Computed values

Calculations on a Si dangling bond (backed by three Si) with N in place of the Si (charge 0; 1.8 Å into the Si from the interface; nearest its centre are N at 0.0 Å, Si at 1.8 Å and Si at 1.8 Å) in a stack of (001) silicon with a nitrided SiO2 dielectric with PBEsol on HSE06 geometries (remark: atoms' shifts narrowly missed their lab check; one small model of the interface) yield a defect-induced Si 2p BE shift in the initial-state approximation (one atom, 4.1 Å from the defect center) of 0.05 eV and a defect-induced O 1s BE shift in the initial-state approximation (one atom, 4.2 Å from the defect center) of -0.05 eV.